{"formula": "perfluoromethane phase II", "case": "at 1 GPa", "xc": "r2SCAN+D3(BJ)", "remark": "doubtful: two programs disagree under rVV10", "mh* (harmonic average over directions) [m₀]": 6.954}